With r²SCAN, we obtain for rhombohedral Mg3AlB6O (R3m, #160) a mass density of 2.97 g/cm³, a decomposition energy (negative if stable) of 35 meV/atom, a cohesive energy per atom of 5.08 eV per atom and a D(E_F) of 0.12 per eV per atom.
With optB86b-vdW, we obtain for monoclinic Ti3Nb3W2O16 (C2/m, #12) a mass density of 6.43 g/cm³ and a D(E_F) of 0.582 per eV per atom.
With r2SCAN+U, we obtain for orthorhombic CuTa2O6 (Pmmm) a mass density of 8.13 g/cm³ and a decomposition energy (negative if stable) of -3 meV/atom.
Calculations on GeSi2N4 (Fd-3m) with GGA-PBEsol yield a mass density of 4.99 g/cm³ and a decomposition energy (negative if stable) of 16 meV/atom.
With r2SCAN+U, we obtain for Ni(BrO3)2 (P21) a mass density of 4.12 g/cm³ and a decomposition energy (negative if stable) of 86 meV/atom.
Calculations on ZrSnO4 (P-421m) with r²SCAN yield a mass density of 6.06 g/cm³ and a cohesive energy per atom of 6.13 eV per atom.
Calculations on tetragonal Rb2ZrAs2 (P-4m2, #115) with r2SCAN+rVV10 yield a mass density of 4.29 g/cm³, a decomposition energy (negative if stable) of 213 meV/atom and a cohesive energy per atom of 3.39 eV per atom.
With r²SCAN, we obtain for cubic MgZr3C (Pm-3m, #221) a mass density of 5.30 g/cm³, a decomposition energy (negative if stable) of 47 meV/atom, a cohesive energy per atom of 5.69 eV per atom and a D(E_F) of 0.48 per eV per atom.